Simulation summary

wurtzite AlN (P63mc), Ga on Al's site next to Ti on Al's site, charge 0, spin 1/2, about C1 symmetry, nucleus: Al with 4 N at 1.87 to 1.89 Å, 3.19 Å from the atom with the most spin by DD-PBE0 on HSE06 geometries → ²⁷Al quadrupolar coupling constant 1.89 MHz, N↑ − N↓ in the atom's Voronoi cell 0.004 electrons
α-Al2O3, F_{O}–F_{O} complex, charge -1, spin 1/2, about C1 symmetry, nucleus: Al with 5 O at 1.84 to 2.06 Å, 2.61 Å from the atom with the most spin by r2SCAN on HSE06 geometries (remark: this charge is never the stable one) → ²⁷Al quadrupolar coupling constant -8.93 MHz, N↑ − N↓ in the atom's Voronoi cell 0.211 electrons